Within PBEsol at r2SCAN's lattice, Be_In in bixbyite indium oxide (charge -1, C1 symmetry, local vibrational mode: the 3rd highest of 3 found about its light atoms, mostly of atoms other than the defect's Be, in a phonon gap) (remark: its lab check passed, but had no case like this) is found to have an ω_harm of 266 cm^-1.